Within optB86b-vdW, YPaO4(1 1 0) [I4_1/amd] (7.5 Å film) is found to have an electron affinity of 2.21 eV. Within PBE, hcp Co(0001) (7.9 Å film) is found to have a magnetic moment of 1.67 μB per atom. A neutral lithium vacancy (site 1 of 5) in Li4Mg2SiSn [Cmm2] (32-atom cell) was studied in PBE+D3(BJ) (remark: doubtful), where its net spin moment of the cell equals 0.000 μB and its largest spin moment on one atom equals 0.000 μB. YLuO3(11-20) [P3m1] (5.5 Å film) was studied in HSE06@PBE, where its calculated smallest direct gap equals 3.877 eV.